La2Au4AgGa3 (C222), Si substituting for Ga (4-fold site), 1 in 9 by DFT-r2SCAN => ΔE<sub>sub</sub> 0.13 eV
full-Heusler MnCo<sub>2</sub>Al, Rh incorporated on the Co sublattice (Rh<sub>Co</sub>), 1 in every 16 substituted by N12 (remark: doubtful: it includes the strain energy of another functional's geometry) => ΔE<sub>sub</sub> -0.21 eV
CuH<sub>3</sub>NCl (I2<sub>1</sub>3, #199), Br incorporated on the Cl sublattice (Br<sub>Cl</sub>), 1 in every 8 substituted by DFT-PBEsol => ΔE<sub>sub</sub> 0.33 eV
CuPN2 (I-42d), Hf substituting for Cu, 1 in 10 by r²SCAN+rVV10 => ΔE<sub>sub</sub> 3.00 eV
TiPtNiZn (I-4m2), Ta substituting for Ti, 1 in 8 by DFT-PBEsol => ΔE<sub>sub</sub> 1.05 eV
HgGa<sub>4</sub>Sb<sub>4</sub>Se (Cm, #8), Te incorporated on the Sb sublattice (Te<sub>Sb</sub>) (site 4 of 4), 1 in every 12 substituted by DFT-HSE06 (remark: doubtful: it includes the strain energy of another functional's geometry) => ΔE<sub>sub</sub> 0.46 eV
Y5As3 (P-31m), Pb substituting for As, 1 in 18 by DFT-PBEsol => ΔE<sub>sub</sub> 1.83 eV
Ba<sub>2</sub>TiSnO<sub>6</sub> (Fm-3m, #225), K incorporated on the Ba sublattice (K<sub>Ba</sub>), 1 in every 8 substituted by SCAN (remark: doubtful: it includes the strain energy of another functional's geometry) => ΔE<sub>sub</sub> 4.71 eV
Mo2PtC (P-3m1), S substituting for C, 1 in 9 by WC (remark: doubtful: it includes the strain energy of another functional's geometry) => ΔE<sub>sub</sub> 1.81 eV
tetradymite-type Bi<sub>2</sub>Te<sub>2</sub>Se (R-3m, #166), Cd incorporated on the Bi sublattice (Cd<sub>Bi</sub>), 1 in every 14 substituted by rVV10 => ΔE<sub>sub</sub> 0.50 eV
InAlSe2 (Cc), S substituting for Se (site 2 of 2), 1 in 16 by DFT-r2SCAN => ΔE<sub>sub</sub> -0.38 eV
NbWSe<sub>3</sub>Te (P3m1, #156), As incorporated on the Te sublattice (As<sub>Te</sub>) (site 2 of 2), 1 in every 6 substituted by DFT-r2SCAN (remark: doubtful: it includes the strain energy of another functional's geometry) => ΔE<sub>sub</sub> 0.71 eV
VGa<sub>2</sub>Al<sub>8</sub> (P-1, #2), Tl incorporated on the Ga sublattice (Tl<sub>Ga</sub>), 1 in every 6 substituted by PET-OMat-S (machine-learned potential) => ΔE<sub>sub</sub> 1.21 eV
BaNiGe (Pnma, #62), In incorporated on the Ge sublattice (In<sub>Ge</sub>), 1 in every 8 substituted by DFT-PBEsol => ΔE<sub>sub</sub> 0.94 eV
Ti<sub>5</sub>Ga<sub>2</sub>Sn (Fmmm, #69), In incorporated on the Sn sublattice (In<sub>Sn</sub>), 1 in every 4 substituted by DFT-r2SCAN => ΔE<sub>sub</sub> 0.83 eV
titanium monosulphide (P-6m2, #187), Al incorporated on the Ti sublattice (Al<sub>Ti</sub>), 1 in every 18 substituted by SCAN+rVV10 (remark: doubtful: it includes the strain energy of another functional's geometry) => ΔE<sub>sub</sub> 2.85 eV
Sr<sub>2</sub>Hf<sub>3</sub>S<sub>8</sub> (C2/m, #12), P incorporated on the S sublattice (P<sub>S</sub>) (site 2 of 3), 1 in every 16 substituted by DFT-r2SCAN => ΔE<sub>sub</sub> 2.84 eV
Ta<sub>4</sub>MoSSe<sub>9</sub> (Cm, #8), As incorporated on the Se sublattice (As<sub>Se</sub>) (site 9 of 9), 1 in every 27 substituted by DFT-r2SCAN (remark: doubtful: it includes the strain energy of another functional's geometry) => ΔE<sub>sub</sub> 1.50 eV
CoIn<sub>8</sub> (P31m, #157), Mg incorporated on the In sublattice (Mg<sub>In</sub>) (next to 9 In), 1 in every 24 substituted by MACE-MPA-0 (machine-learned potential) => ΔE<sub>sub</sub> -0.09 eV
La<sub>5</sub>SiTe<sub>4</sub> (I4/m, #87), Y incorporated on the La sublattice (Y<sub>La</sub>) (next to 2 Si and 4 Te), 1 in every 20 substituted by DFT-r2SCAN => ΔE<sub>sub</sub> 0.51 eV
Nb<sub>3</sub>Rh (Pm-3n, #223), Li incorporated on the Rh sublattice (Li<sub>Rh</sub>), 1 in every 8 substituted by OFR2 (remark: doubtful: it includes the strain energy of another functional's geometry) => ΔE<sub>sub</sub> 2.68 eV
Ag<sub>2</sub>SnTe<sub>3</sub> (Fdd2, #43), Cl incorporated on the Te sublattice (Cl<sub>Te</sub>) (site 1 of 3), 1 in every 12 substituted by DFT-r2SCAN => ΔE<sub>sub</sub> -0.45 eV
Rh<sub>5</sub>PtAl<sub>6</sub> (C2/m, #12), Pb incorporated on the Al sublattice (Pb<sub>Al</sub>) (next to 6 Al, 2 Pt and 6 Rh), 1 in every 18 substituted by PET-OMAD-S (machine-learned potential) => ΔE<sub>sub</sub> 3.60 eV
MnZnGa<sub>2</sub> (P4/mmm, #123), Fe incorporated on the Mn sublattice (Fe<sub>Mn</sub>), 1 in every 8 substituted by DFT-r2SCAN (remark: doubtful: it includes the strain energy of another functional's geometry) => ΔE<sub>sub</sub> 0.71 eV
germanium disulphide (P4<sub>2</sub>/nmc, #137), Mg incorporated on the Ge sublattice (Mg<sub>Ge</sub>), 1 in every 8 substituted by mBEEF (remark: doubtful: it includes the strain energy of another functional's geometry) => ΔE<sub>sub</sub> 0.24 eV
MgPt6Pd (Fm-3m), Al substituting for Mg, 1 in 4 by vdW-DF3-opt1 (remark: doubtful: it includes the strain energy of another functional's geometry) => ΔE<sub>sub</sub> -0.07 eV
GaAlP<sub>2</sub> (C2, #5), In incorporated on the Ga sublattice (In<sub>Ga</sub>) (site 3 of 3), 1 in every 9 substituted by DFT-HSE06 (remark: doubtful: it includes the strain energy of another functional's geometry) => ΔE<sub>sub</sub> 0.52 eV
indium orthoniobate (P2/c, #13), La incorporated on the Nb sublattice (La<sub>Nb</sub>), 1 in every 4 substituted by AM05 (remark: doubtful: it includes the strain energy of another functional's geometry) => ΔE<sub>sub</sub> 4.17 eV
α-quartz germanium(IV) oxide, Pt incorporated on the Ge sublattice (Pt<sub>Ge</sub>), 1 in every 9 substituted by DFT-r2SCAN => ΔE<sub>sub</sub> 6.80 eV
Pd<sub>2</sub>AuZn (P4/mmm, #123), Hg incorporated on the Au sublattice (Hg<sub>Au</sub>), 1 in every 8 substituted by DFT-HSE06 => ΔE<sub>sub</sub> -0.46 eV
HfCo<sub>4</sub>Ag (F-43m, #216), Rh incorporated on the Co sublattice (Rh<sub>Co</sub>), 1 in every 16 substituted by DFT-PBEsol => ΔE<sub>sub</sub> -0.17 eV
U3Pt3Sn4 (I-43d), Cd substituting for Sn, 1 in 16 by DFT-PBEsol (remark: not the ground state) => ΔE<sub>sub</sub> 1.07 eV